MgCdSi2Sb4 in I-4; DFT-r2SCAN; volume 30 Å³ per atom